Crystal	Space group	System	Functional	Surface energy γ [J/m²]
Ga4CuIr2Sr(11-20) slab	R-3m	d_slab = 4.2 Å	PBEsol	1.14